According to WC, Hf3Ag2AuZn6 (Immm) has a density of electronic states g(E) within roughly 0.4 eV on either side of the Fermi level of 0.414 states/eV per atom.